compound & system & method & remark & result \\
\hline
atomic S adsorbed on TiN(111), with a full layer of NH in the places of the next N & coverage 1.08 per nm² & RPBE & an idealized termination; a bond of the surface opens & shortest bond from adsorbate S to surface Ti 2.15 Å \\
EtSH adsorbed on bare C54-TiSi2(001) & coverage 0.64 per nm², intact & r²SCAN+rVV10 & the thin slab distorts; the surface is metastable, as it has a lower form & shortest bond from adsorbate S to surface Ti 2.56 Å; largest change in S-C bond length on adsorption 0.014 Å \\
H2S adsorbed on bare anatase TiO2(101) & coverage 0.86 per nm², intact & r²SCAN+rVV10 & - & shortest bond from adsorbate S to surface Ti 2.79 Å; shortest hydrogen bond (S-H···O, from the adsorbate's H to the acceptor) 2.25 Å; largest change in S-H bond length on adsorption 0.009 Å \\